Calculated properties

Compound; Space group; System; Functional; Remark; Result
Gd2VAsO8; I-4m2; 1 + 1 superlattice; PET-OMat-S (machine-learned potential); -; Debye characteristic temperature from elastic data 402.2 K
Sn2In4AgLiSr2; #38; superlattice period 1 + 1; HSE06 hybrid DFT; -; E_f -0.42 eV/atom
FeZr3Hf3Se2; #189; superlattice period 1 + 1; SCAN+rVV10; -; E_f -0.74 eV/atom
SnZrSe2S2; #5; superlattice period 1 + 1; GGA-PBEsol; -; B_0 12 GPa
Cu3CoCd2Mg2; #99; superlattice period 1 + 1; DFT-LDA; -; B_0 109 GPa
PdTa2; #129; -; GGA-PBEsol; -; "reflectivity at 589 nm 58.29 %; extinction coefficient κ (λ = 589 nm) 3.661; real refractive index (193 nm) 1.322"
Bi2AuCuSr4; #123; superlattice period 1 + 1; DFT-LDA; doubtful: it includes the strain energy of another functional's geometry; E_f -0.66 eV/atom
In2Zn2As2SeS; #6; superlattice period 1 + 1; EV93; -; orientationally averaged effective hole mass (harmonic average) 0.173 m0
MnLi2Br2Cl2; #25; superlattice period 2 + 2; WC; -; E_f -1.41 eV/atom
TaNbCo4; Pmma; 2 + 2 superlattice; GGA-PBEsol; -; "density 11.58 g cm⁻³; average distance from each atom to its closest neighbor 2.474 Å; lattice parameter a 4.692 Å; unit-cell edge length b 4.693 Å; c-axis length 6.635 Å; average distance d_avg from Ta to the 16 nearest atoms 2.780 Å"
BaSr2TeSeS; P1; 2 + 2 superlattice; HSE06 hybrid DFT; -; theoretical energy band gap 2.72 eV
PbCaLi4P2H2; #12; superlattice period 2 + 2; SevenNet-0 (machine-learned potential); -; E_f -0.51 eV/atom
CrMoB; P4/mbm; 1 + 1 superlattice; r2SCAN meta-GGA; -; "density 8.196 g cm⁻³; average distance from each atom to its closest neighbor 2.138 Å; lattice parameter a 5.318 Å; c-axis length 4.550 Å; average distance d_avg from Mo to the 15 nearest atoms 2.669 Å; average distance d_avg from Cr to the 15 nearest atoms 2.615 Å"
MoCrP2; #187; superlattice period 4 + 4; vdW-DF2; -; theoretical energy band gap 0.00 eV
Sn3In3Ni4; #13; superlattice period 2 + 2; SG4; -; DOS within ~0.4 eV of E_F 0.407 states/eV per atom
Na2GeO3; Cmc21; -; PBEsol+D3; -; orientationally averaged effective hole mass (harmonic average) 3.354 m0
GaAu3Te4; #121; -; GGA-PBEsol; -; atomic volume 29.3 Å³/atom
Ga2ZnMgTi2; #164; superlattice period 2 + 2; HSEsol; doubtful: differences from other cells or methods may come from unequal k-meshes, smearings or other settings; DOS within ~0.4 eV of E_F 0.357 states/eV per atom
GdCsS2; #166; -; TASK; -; largest single-site spin moment (m_max) 6.766 μB
Ca2SiGeO6; R-3m; 2 + 2 superlattice; GGA-PBEsol; -; average electron effective mass 0.30 m0
Sc2Ag2Cu2InGa; P-4m2; 1 + 1 superlattice; r2SCAN meta-GGA; -; atomic volume 16.9 Å³/atom
Ag2Pd3Sb; #65; -; r²SCAN+SOC; doubtful: it includes the strain energy of another functional's geometry; E_f -0.23 eV/atom
Zn2Pb2PBi2Sb; P1; -; r2SCAN meta-GGA; doubtful: it includes the strain energy of another functional's geometry; E_f 0.03 eV/atom
AuAgLi4Sb2; #115; superlattice period 1 + 1; PET-MAD-S 1.6 (machine-learned potential); -; B_0 52 GPa